| Crystal | Symmetry | measured | Theory | Remark | Result |
|---|---|---|---|---|---|
| Ta3Al2C | P4_132, #213 | - | r²SCAN | - | shear modulus 134 GPa; Young's modulus 334 GPa |
| 2D heterostructure lead iodide/platinum ditelluride | - | - | r2SCAN+rVV10 with HSE06 band edges | - | electron barrier from the lower sheet into the upper -0.347 eV |
| indium in contact with cadmium selenide (0001) | - | - | r2SCAN with HSE06 band edges | this method failed a lab check: a barrier's change between two contacts on one III–V crystal; this method failed a lab check: a barrier's change between two nitrides or other such compounds on Si or Ge | electron barrier -0.0873 eV; hole barrier 1.50 eV |
| Fm-3m aluminum(110) deposited on P2_1/c Ba3As14(010) | - | - | r2SCAN+rVV10 with HSE06 band edges | this method failed a lab check: a barrier's change between two metals on one substrate | electron barrier 0.725 eV; hole barrier 1.03 eV |
| Ia-3 lutetium oxide (110) deposited on P-4m2 InGaP2(112) [zincblende (110)] | - | - | r2SCAN+rVV10 | - | work of separation 0.797 J/m²; shortest distance across 1.92 Å; interface dipole -1.75 eV |
| F-43m zinc sulfide (110) deposited on Fm-3m sodium oxide (110) | - | - | r2SCAN+rVV10 | - | work of separation 1.51 J/m²; shortest distance across 1.98 Å; interface dipole 3.26 eV |
| Pmn2_1 AgCd2GaS4(010)/P-3m1 CaZn2P2(0001) interface | - | - | r2SCAN+rVV10 with HSE06 band edges | - | valence offset (film less substrate) -1.02 eV; conduction offset (film less substrate) -0.287 eV |
| Pm-3m ErMg(100) deposited on Pm-3m barium zirconate (100) | - | - | r2SCAN+rVV10 | - | shortest distance across 2.28 Å; interface dipole 1.05 eV |
| In0.5Ga0.5P/In0.4375Al0.5625P on GaAs(001) | - | - | HSE06+SOC | - | hole barrier from the first layer into the second 0.322 eV; computed first layer's gap 1.94 eV |
| P-3m1 praseodymium oxyselenide (0001) deposited on P2_13 ruthenium monosilicide (100) | - | - | r2SCAN+rVV10 | - | work of separation 1.43 J/m²; shortest distance across 1.77 Å; interface dipole -1.33 eV |
| R-3m Bi3Se4(0001) on Fm-3m Ag(111) | - | - | r2SCAN+rVV10 | - | work of separation 0.791 J/m²; shortest distance across 2.65 Å; contact potential 0.261 eV |
| F-43m SiGe(110)/Fd-3m silicon(110) interface, coincidence cell 2 | - | the interface of Si with Si0.5Ge0.5: valence band offset = 360 meV, or 0.36 eV (Si0.5Ge0.5's edge is the higher, film, strained, on unstrained Si (y = 0), error 60 meV, in situ x-ray photoemission), conduction band offset = 30 meV (Si0.5Ge0.5's edge is the higher, film, strained, on unstrained Si (y = 0), error 60 meV, in situ x-ray photoemission) | r2SCAN+rVV10 with HSE06 band edges | - | valence offset (film less substrate) 0.423 eV; conduction offset (film less substrate) 0.316 eV |
| P-62m palladium silicide (0001) deposited on P-3m1 BaMg2As2(0001) | - | - | r2SCAN+rVV10 | - | shortest distance across 2.48 Å; interface dipole 1.33 eV |
| R-3m CdCN2(01-12) on P4/nmm SnO(001) | - | - | r2SCAN+rVV10 | - | work of separation 0.353 J/m²; shortest distance across 3.34 Å; interface dipole 0.220 eV |
| amorphous Sr0.7Zr0.3O1.3 on GaN | - | - | r2SCAN with hybrid band edges | a learned potential made the glass; this method failed a lab check: barrier for electrons | electron barrier 1.83 eV |
| Y3Si5 in contact with Cd2SeTe(001) | - | - | r2SCAN with HSE06 band edges | this method failed a lab check: a barrier's change between two contacts on one III–V crystal; this method failed a lab check: a barrier's change between two nitrides or other such compounds on Si or Ge | electron barrier -0.233 eV; hole barrier 1.33 eV |
| Pm-3n V3Sb(110) deposited on Pm-3m ZrRh3(110) | - | - | r2SCAN+rVV10 | - | work of separation 6.34 J/m²; shortest distance across 2.26 Å; contact potential -0.612 eV |
| Pm-3m YPd3(110) deposited on Ia-3 lanthanum oxide (110) | - | - | r2SCAN+rVV10 | - | shortest distance across 2.20 Å; interface dipole 2.01 eV |
| Fm-3m LaS(100) on P63/mmc MgMoN2(0001), fit 3 | - | - | r2SCAN+rVV10 with HSE06 band edges | this method failed a lab check: a barrier's change between two metals on one substrate | electron barrier 1.32 eV; hole barrier -0.0380 eV |
| Fm-3m zirconium nitride (100) deposited on F-43m indium antimonide (100) | - | - | r2SCAN+rVV10 | this method failed a lab check: work of separation | work of separation 1.29 J/m² |
| ScZrN2 | R-3m, #166 | - | r²SCAN | - | energy given off on taking up solid Cu 0.00 eV per Cu atom; mass that the first step takes up as Cu 0.0 % |
| P63mc AlN(10-10) on Pmn21 Cu3AsS4(110) | - | - | r2SCAN+rVV10 with HSE06 band edges | - | valence offset (film less substrate) -1.65 eV; conduction offset (film less substrate) 3.02 eV |
| F-43m cadmium telluride (110) deposited on F-43m ScPdSb(110), coincidence cell 2 | - | - | r2SCAN+rVV10 | - | work of separation 1.02 J/m²; shortest distance across 2.62 Å; interface dipole 0.0935 eV |
| I4_1/amd tin(101) deposited on C2/m scandium disilicate (110) | - | - | r2SCAN+rVV10 with HSE06 band edges | this method failed a lab check: a barrier's change between two metals on one substrate | electron barrier 1.98 eV; hole barrier 4.41 eV |